{"compound": "MnP-type PtGe", "space_group": "Pnma", "method": "r2SCAN", "density of states within about 0.4 eV of the Fermi level [states/eV per atom]": 0.246}
{"compound": "ThHf2O6", "space_group": "P-31m", "system": "neutral Hf interstitial, 27-atom cell", "method": "HSE06", "calculated widest gap near the Fermi level [eV]": 4.208, "calculated gap between filled and empty levels [eV]": 0.906, "net spin moment of the cell [μB]": 2, "largest spin moment on one atom [μB]": 0.738}